With optB86b-vdW, we obtain for GaSe-prototype InTe (one layer) over a polar α-In2Se3-prototype Ga2Se3 monolayer (√3×√3 on 2×2 cells, rotated by 30°, the polar layer strained to fit, as the polar layer's dipole switches from away from GaSe-type InTe to toward it) (remark: not checked against measurements) a change in the electrostatic potential step ΔV (vacuum above minus vacuum below) of 2.143 V and a change in the mean electrostatic potential at GaSe-type InTe's atoms relative to the polar layer's of 1.005 V.